Computed values

[r²SCAN] InGeI3 (space group Cmcm), neutral I vacancy (site 2 of 2), 30-atom cell (remark: doubtful): net spin moment of the cell = 0.500 μB, largest spin moment on one atom = 0.055 μB
[LDA] SnGeSi10 (space group Pmm2), In substituting for Sn, 1 in 4 (remark: doubtful): net spin moment of the cell = 0.209 μB, largest spin moment on one atom = 0.040 μB
[r²SCAN] cadmium germanium phosphide chalcopyrite, Pd-on-Ge substitution (Pd_Ge), doped with 6.25% palladium: net spin moment of the cell = 1.999 μB, largest spin moment on one atom = 0.440 μB
[r2SCAN+rVV10] Mg₄AlTaO₈ (space group F-43m, #216), Mo-on-Ta substitution (Mo_Ta), 1-in-4 replacement: net spin moment of the cell = 1 μB, largest spin moment on one atom = 0.566 μB
[PBEsol] WSeS (space group P-6m2), neutral W vacancy (next to 6 Se), 24-atom cell (remark: doubtful: the moment doesn't fit the electron count, so bands are partly filled on this k-mesh): net spin moment of the cell = 0.681 μB, largest spin moment on one atom = 0.074 μB
[PBEsol] beta-BaV₂P₄O₁₄, Cd-on-vanadium substitution (Cd_V), 1-in-4 replacement: net spin moment of the cell = 5 μB, largest spin moment on one atom = 1.433 μB
[r²SCAN] CuZn2WO6 (space group P1), neutral Zn vacancy (5-fold site), 30-atom cell: net spin moment of the cell = 1 μB, largest spin moment on one atom = 0.669 μB
[PBEsol] Hf₃SnO₈ (space group P2, #3), P-on-O substitution (P_O) (site 1 of 4), 1-in-16 replacement: net spin moment of the cell = 0.989 μB, largest spin moment on one atom = 0.180 μB
[r²SCAN] α-La₂W₂O₉, Na-on-La substitution (Na_La) (site 1 of 2), 1-in-4 replacement: net spin moment of the cell = 0.000 μB, largest spin moment on one atom = 0.585 μB
[HSE06] B1 yttrium nitride, Ce-on-Y substitution (Ce_Y), 1-in-16 replacement (remark: doubtful: the run may have ended in a false, metastable or unconverged electronic or spin state): net spin moment of the cell = 0.000 μB, largest spin moment on one atom = 0.000 μB
[HSE06] AgBiF₅ (space group C2/c, #15), Cu-on-Ag substitution (Cu_Ag), 1-in-4 replacement: net spin moment of the cell = 0.000 μB, largest spin moment on one atom = 0.817 μB
[r2SCAN+D3(BJ)-ATM] Cd₆S₂Se₃Te (space group P31m, #157), neutral Cd-site vacancy (V_Cd) (next to 2 S, 1 Se and 1 Te), 36-atom host supercell (remark: doubtful: the moment doesn't fit the electron count, so bands are partly filled on this k-mesh): net spin moment of the cell = 1.25 μB, largest spin moment on one atom = 0.438 μB
[TASK] InGa₃Al₃As₇ (space group R3m, #160), neutral Al on the As site (Al_As) (site 3 of 7), 42-atom host supercell (remark: doubtful: the moment doesn't fit the electron count, so bands are partly filled on this k-mesh): net spin moment of the cell = 1.748 μB, largest spin moment on one atom = 0.174 μB
[OFR2] Li₄NbFe₃O₁₂ (space group P2, #3), Ru-on-Fe substitution (Ru_Fe) (site 2 of 3), 1-in-6 replacement (remark: not the ground state; doubtful: the run may have ended in a false, metastable or unconverged electronic or spin state): net spin moment of the cell = 16 μB, largest spin moment on one atom = 2.182 μB
[r2SCAN+rVV10] zinc-blende GaP (space group F-43m), Ru substituting for Ga, 1 in 27 (remark: doubtful: the moment doesn't fit the electron count, so bands are partly filled on this k-mesh): net spin moment of the cell = 0.750 μB, largest spin moment on one atom = 0.357 μB
[LDA] 2H-tungsten ditelluride (space group P6₃/mmc, #194), Au-on-W substitution (Au_W), 1-in-8 replacement (remark: doubtful): net spin moment of the cell = 0.176 μB, largest spin moment on one atom = 0.106 μB
[rVV10] W₆PCl₁₇ (space group Imm2, #44), neutral Cl-site vacancy (V_Cl) (site 3 of 8), 24-atom host supercell (remark: doubtful): net spin moment of the cell = 0.500 μB, largest spin moment on one atom = 0.073 μB
[PBEsol] Sr₂CrTaO₆ (space group I4/m, #87), Na-on-Sr substitution (Na_Sr), 1-in-8 replacement (remark: not the ground state): net spin moment of the cell = 11 μB, largest spin moment on one atom = 2.201 μB
[r2SCAN+rVV10] Fe₇GaN₂ (space group Fm-3m, #225), neutral Fe-site vacancy (V_Fe) (12-fold site), 40-atom host supercell (remark: doubtful): net spin moment of the cell = 66.98 μB
[optB88-vdW] H₂NiC₂N₄ (space group Pnnm, #58), Ga-on-Ni substitution (Ga_Ni), 1-in-4 replacement: net spin moment of the cell = 5 μB, largest spin moment on one atom = 1.361 μB
[PBEsol] Al₄C₂SSe (space group I-4, #82), Sb-on-Se substitution (Sb_Se), 1-in-8 replacement: net spin moment of the cell = 1 μB, largest spin moment on one atom = 0.215 μB
[r2SCAN-L] AuInCr₄S₈ (space group F-43m, #216), neutral S-site vacancy (V_S) (next to 3 Cr and 1 In), 28-atom host supercell: net spin moment of the cell = 24 μB, largest spin moment on one atom = 3.021 μB
[PBEsol] BaH₂TeO₂F₄ (space group Pmn2₁, #31), Bi-on-Te substitution (Bi_Te), 1-in-4 replacement: net spin moment of the cell = 1 μB, largest spin moment on one atom = 0.143 μB
[HSE06] Cs₂SrMgBi₂ (space group P-4m2, #115), neutral Cs-site vacancy (V_Cs), 24-atom host supercell: net spin moment of the cell = 1 μB, largest spin moment on one atom = 0.261 μB